In₂Al₃P₂As₃(100) surface (Imm2), slab thickness = 8.1 Å by r2SCAN → ionisation energy 5.36 eV
PdAuBi₆ (R3̄), neutral Bi antisite on the Au site (BiAu), supercell size: 32 atoms by HSE06 → DOS within ~0.4 eV of E_F 0.464 states/eV per atom
Mn2Ni3Si (P63/mmc) by SOGGA → DOS within ~0.4 eV of E_F 0.705 states/eV per atom, spin polarisation in the vicinity of the Fermi level -23.93 %, maximum local spin moment 3.419 Bohr magnetons
Ti₂WMoC₃ (P1), Cr substitutional on Ti (CrTi) (site 2 of 2), on 1 of 8 sublattice sites by r2SCAN → lattice parameter along the a axis 3.033 angstrom, b 5.223 angstrom, unit cell dimension c 5.240 angstrom, average distance from the dopant site to its 5 nearest neighbors 2.084 angstrom, relative change in volume per atom -1.198 %